Simulation summary

| crystal | space group | method | result |
|---|---|---|---|
| BaMoF5 | #19 | r²SCAN+U | Mo–F nearest-neighbor distance 2.03 Å; Ba–F nearest-neighbor distance 2.68 Å |
| Pd6Zn5 | Immm | r²SCAN | Pd–Zn nearest-neighbor distance 2.57 Å |
| Ag3In2GaSe6 | C2 | r²SCAN+rVV10 | Ga–Se nearest-neighbor distance 2.42 Å; In–Se nearest-neighbor distance 2.58 Å; Ag–Se nearest-neighbor distance 2.62 Å |
| LaAg2TeO6 | #14 | r²SCAN | Te–O nearest-neighbor distance 1.90 Å; Ag–O nearest-neighbor distance 2.30 Å; La–O nearest-neighbor distance 2.31 Å |